* MoRu5CoAl5 [I-4m2]: r²SCAN formation energy -0.63 eV atom⁻¹
* NbMo2Pt2Ga6 [Cm]: PET-OMat-S (machine-learned potential) bulk modulus B 133 GPa
* cubic Ti3Te [Pm-3n, cubic], +2% uniaxial deformation along [001]: r²SCAN volume per atom 17.5 Å^3/atom
* orthorhombic KNa2AsO4 [I222, orthorhombic], lattice parameters set to KAg2AsO4 values: HSE calculated bandgap energy 5.22 eV
* rhombohedral AgCO3 [R-3c, rhombohedral], under biaxial strain of +2% in the (0001) plane: OFR2 DOS within ~0.2 eV of E_F 0.484 states/eV per atom, E(ε) − E(0) 3.158 meV atom⁻¹, average in-plane stress (tensile positive) 2.428 GPa
* rhombohedral TaTiSi2 [R-3m, rhombohedral]: PET-MAD-S 1.6 (machine-learned potential) formation energy -0.31 eV atom⁻¹
* orthorhombic YFeCo [Imma, orthorhombic]: GGA-PBEsol formation energy -0.15 eV atom⁻¹
* tetragonal Zr3W2 [I4/mmm, tetragonal], +0.8% uniaxial deformation along [001]: HSE calculated bandgap energy 0.00 eV
* monoclinic Na2ScCrSe4 [P2/m, monoclinic], parallel magnetic moments: v2-sregTM maximum spin magnetic moment on a single atom 2.946 μB
* tetragonal BaRu2BiP [I4mm, tetragonal]: GGA-PBEsol DOS within ~0.2 eV of E_F 0.480 states/eV per atom, arithmetic mean of the Voigt and Reuss shear moduli 33.91 GPa, Hill-averaged Young's modulus 87.79 GPa, C11 141.5 GPa, C12 74.71 GPa, C13 57.68 GPa
* CuAlTe2 [I-42d], -3% biaxial strain in the (001) plane: HSE calculated bandgap energy 2.23 eV [expt.: unstrained CuAlTe2 (I-42d): band gap 2.06 eV (approximate)]
* KAl2TaO6 [R-3]: HSE (remark: doubtful) harmonic average of the effective mass of holes over crystal directions 2.165 m_e
* CoTi2S4 [C2/m], at 2 GPa: GFN1-xTB (tight binding) (remark: doubtful: it relaxed to a cell whose proportions differ from the given one's by over 8%) volume per atom 15.0 Å^3/atom
* Au2AgSn [P4/mmm]: r²SCAN lowest optical phonon frequency at Γ (imaginary shown as negative) 51.72 cm-1
* InGa3Al3As7 [R3m], on the lattice of InGa3Al3P7: r²SCAN C33 196.1 GPa, C44 37.32 GPa, ν (Hill average) 0.327, longitudinal sound speed in the polycrystalline material 5.715 km/s, polycrystalline transverse sound velocity 2.898 km/s, Debye temperature derived from elastic moduli 349.8 K
* monoclinic barium carbide [C2/c, monoclinic]: GGA-PBEsol formation energy 0.13 eV atom⁻¹ [expt.: BaC2 (I4/mmm): formation enthalpy -74.057 kJ/mol, or -0.25585 eV/atom (298 K)]
* triclinic niobium pentaiodide [P-1, triclinic], at 4 gigapascals: HSE12 calculated bandgap energy 1.08 eV [expt.: NbI5 (phase not stated) at ambient pressure: band gap 1.0 eV]
* tetragonal PbTe2 [I4/mcm, tetragonal]: DFT-LDA bulk modulus B 48 GPa
* hexagonal Hf3PdCoNiAl3 [P-6, hexagonal]: PET-OMat-S (machine-learned potential) C44 95.52 GPa, ν (Hill average) 0.303, longitudinal sound speed in the polycrystalline material 4.794 km/s, polycrystalline transverse sound velocity 2.547 km/s, Debye temperature derived from elastic moduli 335.1 K
* orthorhombic Hf4C3Se [Cmmm, orthorhombic]: DFT-LDA (remark: doubtful: it includes the strain energy of another functional's geometry) formation energy -0.93 eV atom⁻¹
* rhombohedral InAlO3 [R3c, rhombohedral], under biaxial strain of -1% in the (0001) plane: rev-vdW-DF2 calculated smallest valence-to-conduction band gap at the same k-point 2.600 eV
* C16H8F6O6S2 [P-1], at 1 GPa: r²SCAN+D3(BJ) (remark: doubtful) electron effective mass 2.30 m_e
* tetragonal PtNi2CuAl4 [P4mm, tetragonal]: GGA-PBEsol (remark: without LO-TO splitting) maximum zone-center phonon frequency (no LO-TO splitting) 377 cm-1
* monoclinic CuAgGeS3 [Cm, monoclinic], (001) plane strained biaxially by -2.25%, remaining dimensions unchanged: HSEsol calculated bandgap energy 0.75 eV
* tetragonal BaRu2SnO6 [P4/mmm, tetragonal]: HSE calculated bandgap energy 0.00 eV
* hexagonal Pb3Si3N8 [P-6, hexagonal], under biaxial strain of -1.6% in the (0001) plane: r²SCAN volume per atom 13.4 Å^3/atom
* orthorhombic Ba3NiRu2Ir3As6 [F222, orthorhombic], under biaxial strain of +1.2% in the (100) plane: HSE DOS within ~0.4 eV of E_F 0.449 states/eV per atom, E(ε) − E(0) 3.106 meV atom⁻¹, average in-plane stress (tensile positive) 1.871 GPa
* hexagonal potassium ytterbium diselenide [P63/mmc, hexagonal]: mTASK (remark: 4f levels left out) calculated smallest valence-to-conduction band gap at the same k-point 4.545 eV
* tetragonal AlSr2NbO6 [P4/mmm, tetragonal], P4/mmm chemical order, 33% hetero-pairs: HSE06@PBE calculated bandgap energy 2.51 eV
* tetragonal magnesium orthotitanate [I-42d, tetragonal]: GGA-PBEsol volume per atom 12.6 Å^3/atom
* delta-AuSn [P63/mmc], +1.5% uniaxial strain along [0001], other dimensions held: GGA-PBEsol DOS within ~0.2 eV of E_F 0.333 states/eV per atom, average Fermi velocity 11.52 10⁵ m/s, uniaxial normal stress (compression negative) 2.394 GPa
* tetragonal Fe4PdPtB4 [P4/m, tetragonal], NSP calculation: HISS calculated bandgap energy 0.00 eV